First-principles data

| formula | system | functional | shortest distance from the molecule's Hf to the surface's Mo [Å] | shortest distance from the molecule's O to the surface's Mo [Å] | elongation of the molecule's most stretched Hf-O bond on adsorption [%] | net Bader charge of the adsorbed molecule [e] |
|---|---|---|---|---|---|---|
| bare Mo(110) slab | (cyclopentadienyl)trimethoxohafnium adsorbed, supercell area of 1.12 nm² | r2SCAN+rVV10 | 2.79 | 2.07 | 13 | -0.57 |